DFT results

compound & case & theory & remark & result \\
\hline
amorphous In-Ga-Zn-O (In:Ga:Zn = 5:1:6) & Zn atom (bonded to 4 O; 2.41 Å from the defect) at an O vacancy (charge +2; the missing O was bonded to 1 In, 1 Ga and 1 Zn; nearest metals Zn at 2.4 Å, Ga at 2.7 Å, In at 2.8 Å, Zn at 3.2 Å and Zn at 3.3 Å) & HSE06 on r²SCAN geometries & such values missed their lab check; a learned potential made the glass & zinc-67 quadrupolar coupling C_Q -25.3 MHz \\
amorphous In-Ga-Zn-O (In:Ga:Zn = 3:1:2) & Zn atom (bonded to 4 O at 1.95 to 2.08 Å), pristine, quenched model 7 & HSE06 on r²SCAN geometries & such values missed their lab check; a learned potential made the glass; the sign means little, as η is near 1 & zinc-67 quadrupolar coupling C_Q -12.5 MHz \\
amorphous In-Ga-Zn-O (In:Ga:Zn = 1:3:2) & Zn atom (bonded to 4 O; 3.88 Å from the defect) at interstitial H (charge -1; as a hydroxyl; nearest metals Zn at 2.5 Å, In at 2.7 Å, Ga at 2.8 Å, In at 2.8 Å and In at 3.0 Å) & LAK on r²SCAN geometries & such values missed their lab check; a learned potential made the glass; metals trap two of the electrons, and in HSE06 such forms are almost never as stable as charge +1; includes a lasting rearrangement of the glass & zinc-67 quadrupolar coupling C_Q 17.3 MHz \\
a-InGaZnO$_{4}$ (low density, 5.24 g/cc) & Zn atom (bonded to 4 O; 2.86 Å from the defect) at an O vacancy (charge 0; the missing O was bonded to 2 Ga and 1 Zn; nearest metals Ga at 1.7 Å, Ga at 1.8 Å, Zn at 1.9 Å, Zn at 2.9 Å and Zn at 3.6 Å) & LAK on r²SCAN geometries & such values missed their lab check; a learned potential made the glass & zinc-67 quadrupolar coupling C_Q 36.1 MHz \\
amorphous Ga-Zn mixed oxide with a molar Ga-to-Zn ratio of 1:2 & Zn atom (bonded to 4 O; 3.97 Å from the defect) at interstitial H (charge -1; as a hydroxyl; nearest metals Ga at 2.3 Å, Zn at 2.3 Å, Zn at 2.4 Å, Zn at 2.6 Å and Zn at 2.7 Å) & LAK on r²SCAN geometries & such values missed their lab check; a learned potential made the glass; metals trap two of the electrons, and in HSE06 such forms are almost never as stable as charge +1; includes a lasting rearrangement of the glass & zinc-67 quadrupolar coupling C_Q 36.5 MHz \\
amorphous In-Ga-Zn oxide (In:Ga:Zn = 2:2:1) & Zn atom (bonded to 4 O; 2.69 Å from the defect) at interstitial H (charge -1; as a hydroxyl; nearest metals Zn at 2.2 Å, In at 2.5 Å, In at 2.6 Å, Ga at 2.7 Å and Zn at 2.7 Å) & r2SCAN & such values missed their lab check; a learned potential made the glass; metals trap two of the electrons, and in HSE06 such forms are almost never as stable as charge +1; includes a lasting rearrangement of the glass & zinc-67 quadrupolar coupling C_Q 17.0 MHz; asymmetry η$_{Q}$ of the quadrupole coupling tensor 0.73 \\
amorphous In-Ga-Zn-O (In:Ga:Zn = 4:1:1) & Zn atom (bonded to 4 O; 2.18 Å from the defect) at interstitial H (charge +1; as a hydroxyl; nearest metals Zn at 2.2 Å, Zn at 2.3 Å, In at 2.7 Å, In at 2.7 Å and In at 2.8 Å) & LAK on r²SCAN geometries & such values missed their lab check; a learned potential made the glass; includes a lasting rearrangement of the glass & zinc-67 quadrupolar coupling C_Q 18.5 MHz \\
amorphous In-Ga-Zn-O (In:Ga:Zn = 1:1:2) & Zn atom (bonded to 3 O at 1.84 to 2.03 Å), pristine, quenched model 1 & HSE06 on r²SCAN geometries & such values missed their lab check; a learned potential made the glass; the sign means little, as η is near 1 & zinc-67 quadrupolar coupling C_Q -49.7 MHz \\
amorphous In-Ga-Zn-O (In:Ga:Zn = 4:2:3) & Zn atom (bonded to 4 O; 3.79 Å from the defect) at interstitial H (charge +1; as a hydroxyl; nearest metals Zn at 2.4 Å, Zn at 2.5 Å, Zn at 2.6 Å, In at 2.8 Å and In at 3.6 Å) & HSE06 on r²SCAN geometries & such values missed their lab check; a learned potential made the glass; includes a lasting rearrangement of the glass & zinc-67 quadrupolar coupling C_Q 20.4 MHz \\
amorphous Ga-Zn oxide (Ga:Zn = 1:5) & Zn atom (with a share of the trapped electrons; neighbours O at 1.92, 1.96 and 2.31 Å; nearest metal Ga at 2.60 Å; 1.61 Å from the defect) at an O vacancy (charge 0; the missing O was bonded to 1 Ga and 2 Zn; nearest metals Ga at 1.6 Å, Zn at 1.6 Å, Zn at 1.7 Å, Zn at 3.2 Å and Ga at 3.3 Å) & HSE06 on r²SCAN geometries & such values missed their lab check; a learned potential made the glass & zinc-67 quadrupolar coupling C_Q 28.6 MHz; asymmetry η$_{Q}$ of the quadrupole coupling tensor 0.11 \\
amorphous In-Zn mixed oxide with a molar In-to-Zn ratio of 1:3 & Zn atom (bonded to 4 O; 2.68 Å from the defect) at interstitial H (charge +1; as a hydroxyl; nearest metals Zn at 2.3 Å, In at 2.5 Å, Zn at 2.7 Å, Zn at 2.7 Å and Zn at 2.8 Å) & LAK on r²SCAN geometries & such values missed their lab check; a learned potential made the glass; includes a lasting rearrangement of the glass & zinc-67 quadrupolar coupling C_Q 46.6 MHz \\
amorphous Ga-Zn mixed oxide with a molar Ga-to-Zn ratio of 1:1 & Zn atom (bonded to 4 O; 3.97 Å from the defect) at an O vacancy (charge 0; the missing O was bonded to 1 Ga and 2 Zn; nearest metals Ga at 1.4 Å, Zn at 1.6 Å, Zn at 2.2 Å, Ga at 3.1 Å and Ga at 3.5 Å) & r2SCAN & such values missed their lab check; a learned potential made the glass & zinc-67 quadrupolar coupling C_Q 19.7 MHz; asymmetry η$_{Q}$ of the quadrupole coupling tensor 0.70 \\
amorphous In-Ga-Zn-O (In:Ga:Zn = 2:1:2) & Zn atom (neighbours O at 1.93, 1.99 and 2.17 Å; H at 1.60 Å; nearest metal Ga at 2.82 Å; 1.6 Å from the defect) at an O vacancy holding one H (charge -1; as H on metal; the missing O was bonded to 2 In, 1 Ga and 1 Zn; nearest metals Zn at 1.9 Å, In at 2.0 Å, In at 2.5 Å, Ga at 2.6 Å and Zn at 3.2 Å) & LAK on r²SCAN geometries & such values missed their lab check; a learned potential made the glass; metals trap two of the electrons, and in HSE06 such forms are almost never as stable as charge +1 & zinc-67 quadrupolar coupling C_Q 31.7 MHz; asymmetry η$_{Q}$ of the quadrupole coupling tensor 0.57 \\
amorphous In-Ga-Zn-O (In:Ga:Zn = 3:1:1) & Zn atom (bonded to 4 O at 1.99 to 2.08 Å), pristine, quenched model 4 & HSE06 on r²SCAN geometries & such values missed their lab check; a learned potential made the glass & zinc-67 quadrupolar coupling C_Q 11.1 MHz \\
amorphous In-Zn oxide (In:Zn = 1:2) & Zn atom (neighbours O at 1.88, 2.00 and 2.01 Å; H at 1.65 Å; nearest metal Zn at 2.70 Å; 1.65 Å from the defect) at interstitial H (charge -1; as H on metal; nearest metals Zn at 1.6 Å, In at 1.9 Å, Zn at 2.7 Å, Zn at 2.8 Å and Zn at 2.8 Å) & LAK on r²SCAN geometries & such values missed their lab check; a learned potential made the glass; the structure isn't a minimum in HSE06; usually not the lowest form at this charge & zinc-67 quadrupolar coupling C_Q -20.1 MHz; asymmetry η$_{Q}$ of the quadrupole coupling tensor 0.54 \\
amorphous In-Ga-Zn-O (In:Ga:Zn = 1:1:4) & Zn atom (bonded to 4 O at 1.90 to 2.06 Å), pristine, quenched model 3 & r²SCAN with semicore states & such values missed their lab check; a learned potential made the glass; the sign means little, as η is near 1 & zinc-67 quadrupolar coupling C_Q -14.5 MHz \\